First-principles data

| formula | symmetry | system | functional | remark | surface energy [J/m²] |
|---|---|---|---|---|---|
| Cu2ZnCl4 | I-42m | (001) surface | r2SCAN | may be polar | 0.9 |